- MnLiBr₄ in I-4: DFT (r2SCAN) transverse elastic wave velocity in the polycrystal 1.001 km s⁻¹, Θ_D (elastic) 105.2 K